| crystal | symmetry | method | resistivity times mean free path, ρλ (mean over directions) [10⁻¹⁶ Ω m²] | resistivity times mean free path, ρλ (in the basal plane) [10⁻¹⁶ Ω m²] | resistivity times mean free path, ρλ (along c) [10⁻¹⁶ Ω m²] | Poisson's ratio (Hill average) | longitudinal speed of sound in a polycrystal [km/s] |
|---|---|---|---|---|---|---|---|
| AuInSn$_{2}$ | P4mm | PBEsol | 8.479 | 7.727 | 10.53 | 0.464 | 2.674 |